First-principles data

HSE06 (relaxed in HSE06) + transition-state theory with r2SCAN prefactors predicts that H interstitial in amorphous InGaZnO4 (cooling rate 270 K/ps) (simulation cell of 168 atoms, sample ID 8) (remark: a learned potential made the glass; the activation energy is too high, to judge by measurements) has an E_a of defect diffusion in charge state +1, 100–400 °C of 1.09 eV and a log10 of the diffusion prefactor in cm²/s (charge +1, 100 to 400 °C) of -1.6.